Simulation summary

We ran r2SCAN+rVV10 on a Si₂CN₄(100) (Aea2)/ZnTe(110) (F4̄3m) stack and found that its work of separation is 0.481 J/m², its shortest distance across is 1.96 Å and its interface dipole is 1.11 eV. When a Tl(0001) (P6₃/mmc)/Ti₈C₅(0001) (R3̄m) stack is calculated with r2SCAN+rVV10, the work of separation is 2.50 J/m², the shortest distance across is 2.82 Å and the contact potential is -1.08 eV. We ran r2SCAN+rVV10 on I-42d ZnSiAs2(100) on P43212 ZnP2(001) and found that its work of separation is 0.606 J/m², its shortest distance across is 2.28 Å and its interface dipole is 0.629 eV. We ran r2SCAN+rVV10 on Cu(111) on W2C(111) (ζ-Fe2N structure) and found that its work of separation is 3.11 J/m², its work of adhesion (at most twice the metal's surface energy) is 3.11 J/m², its contact angle is 47.2 degrees and its spacing is 1.63 Å. When a Li(100) (Im3̄m)/HoTe(100) (Fm3̄m) stack is calculated with r2SCAN+rVV10, the work of separation is 0.739 J/m², the shortest distance across is 2.79 Å and the contact potential is -0.235 eV. When F-43m ZnS(110) on Ia-3 Ho2O3(110) is calculated with r2SCAN+rVV10, the work of separation is 1.49 J/m², the shortest distance across is 1.94 Å and the interface dipole is 2.64 eV. When P6/mmm AlB2(0001) on R-3m Ba2NF(0001) is calculated with r2SCAN+rVV10 (remark: this method failed a lab check: work of separation), the work of separation is 1.11 J/m². We ran r2SCAN+rVV10 on a MgAl₂O₄(110) (Fd3̄m)/HgCdTe₂(100) (P4̄m2) [zincblende (110)] stack and found that its work of separation is 0.487 J/m², its shortest distance across is 2.20 Å and its interface dipole is -0.0949 eV. When I4/mmm Ba2HfS4(001) on Fm-3m SrS(100) is calculated with r2SCAN+rVV10, the work of separation is 0.409 J/m², the shortest distance across is 3.07 Å and the interface dipole is -0.323 eV. When a GeTe(100) (Fm3̄m)/CaS(100) (Fm3̄m) stack is calculated with r2SCAN+rVV10, the work of separation is 0.662 J/m², the shortest distance across is 2.96 Å and the interface dipole is 1.06 eV. When an AlAs(110) (F4̄3m)/Sr₂Ta₂O₇(010) (Cmcm) stack is calculated with r2SCAN+rVV10, the work of separation is 1.15 J/m², the shortest distance across is 1.90 Å and the interface dipole is 2.02 eV. When a P₂O₅(100) (Pnma)/Rb₂Te(110) (Fm3̄m) stack is calculated with r2SCAN+rVV10, the work of separation is 0.152 J/m², the shortest distance across is 2.86 Å and the interface dipole is 0.281 eV.